{"compound": "LuSc2V3Ge3", "space_group": "Immm", "method": "r2SCAN", "magnetization M [Bohr magnetons per atom]": 0.00}
{"compound": "Mn3Co2Ga", "space_group": "Cmmm", "method": "r2SCAN", "bulk modulus K [GPa]": 126}
{"compound": "FePdSb4", "space_group": "P21212", "system": "double counting: fixed, kelvin: 600", "method": "PBEsol+DMFT at 600 K with a fixed double counting", "relative DMFT spectral weight of the magnetic ions at the poorer gap edge (taken as 0 for no gap or a gap set by a wide band) [%]": 0.00}
{"compound": "Ni2HfZrS6", "space_group": "I41md", "method": "r2SCAN+rVV10", "formation energy from the elements [eV atom⁻¹]": -1.19}
{"compound": "Ga2MoO5", "space_group": "P2/c", "method": "r2SCAN", "magnetization M [Bohr magnetons per atom]": 0.00}
{"compound": "RhSiSb", "space_group": "C2/m", "method": "r2SCAN+rVV10", "formation energy from the elements [eV atom⁻¹]": -0.48}
{"compound": "Mg2NbN3", "space_group": "P42/mnm", "method": "r2SCAN", "volume [Å^3/atom]": 16.1}
{"compound": "CaPb2SnTe2Se2", "space_group": "P4/mmm", "method": "HSE06 with spin-orbit coupling", "E_g (HSE06+SOC) [eV]": 0.00, "E_inv (HSE06, negative for inverted bands) [eV]": -0.67}
{"compound": "NiPd6Te", "space_group": "Fm-3m", "method": "PBEsol", "crystallographic density D_x [g/cc]": 11.51, "decomposition energy ΔE_d (compound minus competing phases) [meV/atom]": 94, "density of states at the Fermi energy [per eV per atom]": 1.42}
{"compound": "LiSr2FeN2", "space_group": "P42/mnm", "method": "r2SCAN", "bulk modulus K [GPa]": 65}
{"compound": "Cd5InSb2As3", "space_group": "Cc", "method": "HSE06+D3", "calculated band gap E_g [eV]": 0.31}
{"compound": "Cs5Se2I", "space_group": "I4/mcm", "method": "r2SCAN", "rigidity modulus [GPa]": 6, "elastic modulus [GPa]": 14}
{"compound": "Ti6MnGe", "space_group": "R-3m", "method": "r2SCAN", "volume [Å^3/atom]": 16.2}
{"compound": "Pb5SnO8", "space_group": "P2/m", "method": "r2SCAN+rVV10", "rigidity modulus [GPa]": 30, "elastic modulus [GPa]": 76}
{"compound": "ZnAl2SnO5", "space_group": "C2/m", "method": "r2SCAN+rVV10", "crystallographic density D_x [g/cc]": 5.18, "decomposition energy ΔE_d (compound minus competing phases) [meV/atom]": 127, "E_coh per atom [eV atom⁻¹]": 5.48}
{"compound": "Cr2SnTe5", "space_group": "Cmcm", "method": "r2SCAN+rVV10", "crystallographic density D_x [g/cc]": 6.68, "decomposition energy ΔE_d (compound minus competing phases) [meV/atom]": 75, "E_coh per atom [eV atom⁻¹]": 3.22, "density of states at the Fermi energy [per eV per atom]": 0.47}
{"compound": "MnCo2Ga4", "space_group": "P4/mmm", "method": "PBEsol+DMFT at 600 K with a fixed double counting", "relative DMFT spectral weight of the magnetic ions at the poorer gap edge (taken as 0 for no gap or a gap set by a wide band) [%]": 0.00}
{"compound": "Y2SeF4", "space_group": "R-3m", "method": "r2SCAN+rVV10", "volume [Å^3/atom]": 14.2}
{"compound": "Cu2PSe4F", "space_group": "P-42m", "method": "r2SCAN+rVV10", "formation energy from the elements [eV atom⁻¹]": -0.53}
{"compound": "MoMnCo2", "space_group": "F-43m", "method": "r2SCAN", "crystallographic density D_x [g/cc]": 8.83, "decomposition energy ΔE_d (compound minus competing phases) [meV/atom]": 265, "E_coh per atom [eV atom⁻¹]": 4.43, "density of states at the Fermi energy [per eV per atom]": 0.72}
{"compound": "GaSi5", "space_group": "P-3m1", "method": "r2SCAN", "volume [Å^3/atom]": 20.1}
{"compound": "magnesium fluorosilicate", "space_group": "P-31c", "method": "r2SCAN", "formation energy from the elements [eV atom⁻¹]": -3.59}
{"compound": "Nd2Pd2Pb", "space_group": "P4/mbm", "method": "r2SCAN", "formation energy from the elements [eV atom⁻¹]": -0.87}
{"compound": "CrSnF7", "space_group": "P4/mbm", "method": "r2SCAN+U+rVV10", "calculated min. direct gap [eV]": 2.60}
{"compound": "cesium trifluoride", "space_group": "I4/mcm", "method": "r2SCAN", "calculated band gap E_g [eV]": 2.92}
{"compound": "Ni2O(SO4)2·9H2O", "space_group": "P1", "method": "r2SCAN+rVV10", "crystallographic density D_x [g/cc]": 2.42, "E_coh per atom [eV atom⁻¹]": 3.85}
{"compound": "CaLaCu2O4", "space_group": "Pmma", "method": "HSE06", "calculated band gap E_g [eV]": 2.70}
{"compound": "WNF", "space_group": "Pnma", "method": "r2SCAN", "calculated band gap E_g [eV]": 0.00}
{"compound": "CoGeMoSe6", "space_group": "P21/c", "method": "r2SCAN+rVV10", "volume [Å^3/atom]": 23.4}
{"compound": "Cu2C3S3", "space_group": "P-1", "method": "r2SCAN", "crystallographic density D_x [g/cc]": 3.65, "decomposition energy ΔE_d (compound minus competing phases) [meV/atom]": 177, "E_coh per atom [eV atom⁻¹]": 4.91, "density of states at the Fermi energy [per eV per atom]": 0.14}
{"compound": "Mn2SiO6", "space_group": "Pnnm", "method": "r2SCAN+U", "formation energy from the elements [eV atom⁻¹]": -2.20}
{"compound": "SnVF4", "space_group": "P63/mmc", "method": "r2SCAN+U+rVV10", "remark": "the magnetic order is undecided", "maximum local moment m_max [Bohr magnetons]": 1.58, "magnetization [T]": 0.00, "magnitude of the spin polarisation of the Fermi-level density of states [%]": 0.00, "min(E_non-FM) − E_FM [meV per magnetic atom]": 0.0}